[LAK on r2SCAN geometries] In-Ga-Zn oxide (amorphous, 1:3:6 metal atomic ratio), O atom (bonded to 1 Ga and 3 Zn; 3.30 Å from the defect) at an O vacancy holding two H (charge 0; as two H on metals; the missing O was bonded to 1 In, 1 Ga and 1 Zn; nearest metals Ga at 2.2 Å, Zn at 2.2 Å, In at 2.3 Å, Zn at 3.3 Å and Zn at 3.5 Å) (remark: such values missed their lab check; a learned potential made the glass): quadrupole coupling C_Q of ¹⁷O = -0.77 MHz
[RPBE//r2SCAN+rVV10] Re(0001) with 1.0 F per nm² on its terrace, etch step *Re + *F → ReF(g) (the Re is an adatom, and takes F from the terrace), 1.05 nm² cell (remark: not checked against measurements; a higher saddle may lie on the way; the open-shell product is less sure): overall barrier (largest rise from any state to a later one, desorption included) = 6.44 eV
[HSE06 ΔSCF on r2SCAN+rVV10 geometries] (101) surface of α-cristobalite SiO2 with a single-silanol density of 4.9 nm⁻², Si atom (in C3H9O3Si; bonded to 3 C, and to O of the surface) of the adsorbed product of the step O-SiMe3* + O3 → O-SiMe2(CH2-OOOH)* (earlier: SiMe3(NMe2) binds at O-H and loses NMe2 as HNMe2), areal coverage of 0.61 per square nanometer (remark: its lab check passed, but had no case like this; the product may have lower forms): core-level Si 2p3/2 binding energy (from the vacuum level of the adsorbate-free surface, calibrated to one measured line) = 106.74 eV, core-level Si 2p3/2 binding-energy shift (relative to the substrate's own line) = -1.95 eV
[r2SCAN+rVV10] substitutional C at the B site with an adjacent H adatom in a freestanding h-BN monolayer (remark: the carrier is lower when delocalised; the same atoms are lower as another defect; one charge is never the lowest in HSE06 (negative U); such values missed their lab check): transition level above valence band (+2/+1) = -0.98 eV, transition level relative to the vacuum level (+2/+1) = -7.02 eV